DFT results

According to r2SCAN with semicore states, a Ga atom (bonded to 4 O at 1.82 to 1.89 Å) in Ga2O3 in the amorphous state (quenched, defect-free, sample ID 6) (remark: such values missed their lab check; a learned potential made the glass) has a quadrupole coupling C_Q of ⁷¹Ga of 16.3 MHz.
At the r2SCAN with semicore states level, a Ga atom (bonded to 4 O at 1.80 to 1.94 Å) in amorphous In-Ga oxide (In:Ga = 1:1) (defect-free, quenched sample 5) (remark: such values missed their lab check; a learned potential made the glass) shows a quadrupole coupling C_Q of ⁷¹Ga of -30.4 MHz.
At the LAK on r2SCAN geometries level, a Ga atom (bonded to 4 O; 3.23 Å from the defect) at an O vacancy (charge +2; the missing O was bonded to 1 In and 2 Ga; nearest metals Ga at 2.6 Å, In at 2.6 Å, Ga at 2.8 Å, Ga at 3.0 Å and Ga at 3.2 Å) in a-InGaZnO (In:Ga:Zn = 1:4:1) (remark: such values missed their lab check; a learned potential made the glass) shows a quadrupole coupling C_Q of ⁷¹Ga of -11.1 MHz.
According to HSE06 on r2SCAN geometries, a Ga atom (bonded to 5 O; 3.89 Å from the defect) at an O vacancy (charge 0; the missing O was bonded to 2 Ga and 1 Zn; nearest metals Ga at 1.6 Å, Ga at 1.7 Å, Zn at 2.6 Å, Ga at 3.0 Å and Ga at 3.3 Å) in amorphous gallium-zinc oxide (5:1 Ga:Zn) (remark: such values missed their lab check; a learned potential made the glass) has a quadrupole coupling C_Q of ⁷¹Ga of -5.9 MHz.